r2SCAN predicts that LaYPt2Ga2 (P-3m1) has a mean Bader atomic volume of lanthanum of 22.0 Å3, a mean Bader atomic volume of yttrium of 14.3 Å3, a mean Bader atomic volume of platinum of 27.9 Å3 and a mean Bader atomic volume of gallium of 17.6 Å3.
In experiments on CsAgCl2 (Cmcm), the optical gap is 4.38 eV (powder, indirect, microcrystals grown with NaCl additive (Na/Ag = 0.5), Tauc plot). HSE06 predicts that orthorhombic CsAgCl2 has a calculated E_gap of 3.79 eV.
r2SCAN+rVV10 predicts that monoclinic Cs2GeSe2S (C2/m) has an electron effective mass at 13° from [101] of 1.4 m_e, an electron effective mass at 9° from [10−1] of 2.7 m_e and a conduction-band effective mass along b of 4.3 m_e.
r2SCAN gives LaAgAl6 (P4/mmm) a distance between nearest aluminum atoms of 2.51 angstrom, a shortest Ag–Al bond length of 2.64 angstrom and a shortest La–Al bond length of 3.40 angstrom.
r2SCAN+rVV10 shifted to the HSE06 gap gives Na3PmDy2Te6 (C2/m) a n(589 nm, E ⊥ ab) of 2.76, an index of refraction for b-polarized light (589 nm) of 3.08 and a refractive index for 589 nm light polarised parallel to the a-axis of 3.08.
r2SCAN+rVV10 predicts that trigonal KNaTeCl6 (P312) has a mean Bader atomic volume of potassium of 21.8 Å3, a mean Bader atomic volume of sodium of 9.0 Å3, a mean Bader atomic volume of tellurium of 17.1 Å3 and a mean Bader atomic volume of chlorine of 35.6 Å3.
r2SCAN+U predicts that triclinic CuMnO3 (P-1) has a calculated hydrostatic deformation potential of the lowest direct gap (dE/d ln V) of 2.03 eV, a logarithmic volume derivative of the magnetic moment of 0.42 and a bulk modulus under hydrostatic loading of 166 GPa.
r2SCAN predicts that Sr2GaTiS5 (Cmc21) has an energy separation to the next valence band of the same spin of 1.70 eV.
r2SCAN predicts that tetragonal Ta3Nb2Au (P4/mmm) has a mean atomic volume of 17.9 Å³/atom.
HSE06 gives monoclinic C12H18N2O4 (P2_1) a calculated E_gap of 5.47 eV.
HSE06 gives monoclinic KEu(CO3)2 (C2/c) a calculated E_gap of 2.73 eV.
r2SCAN gives tetragonal Ba2Pd4GaAs3 (P-4m2) a mean atomic volume of 21.1 Å³/atom.
r2SCAN predicts that orthorhombic Ti2Pt8Si (Immm) has a per-atom electron population of the occupied Ti(3d) states of 2.8, a mean energy of the filled titanium 3d states measured from the Fermi level of -2.85 eV, a per-atom electron population of the occupied Pt(5d) states of 9.0, a mean energy of the filled platinum 5d states measured from the Fermi level of -3.74 eV, a per-atom electron population of the occupied Si(3p) states of 2.9 and a mean energy of the filled silicon 3p states measured from the Fermi level of -5.31 eV.
r2SCAN gives trigonal LaRhPdSn (P-3m1) an electric field gradient V_zz at La of -9.54 ×10²¹ V/m², an asymmetry parameter of the electric field gradient at La of 0.00, a La quadrupolar coupling magnitude of 47.5 MHz, a highest NQR transition frequency for La of 10.2 MHz, an electric field gradient V_zz at Rh of 5.60 ×10²¹ V/m² and an asymmetry parameter of the electric field gradient at Rh of 0.00.
r2SCAN+rVV10 predicts that rhombohedral RhS2Br12 (R-3m) has an ε″ (interband, 3 eV) of 10 and an ε″ (interband, 5 eV) of 4.4.
r2SCAN+U gives hexagonal Ce3(BO3)2Cl3 (P6_3/m) an elastic tensor component C11 of 147 GPa, an elastic tensor component C12 of 38.8 GPa, an elastic tensor component C13 of 31.0 GPa, an elastic tensor component C33 of 111 GPa and an elastic tensor component C44 of 8.9 GPa.